DFT results

At the DFT (r2SCAN) level, Ca2PbUO6 in R3 shows a distance to the next valence band of 0.80 eV.
At the DFT (r2SCAN) level, PuSmN2I in P21/m, No. 11 shows a density of 7.82 g/cm³.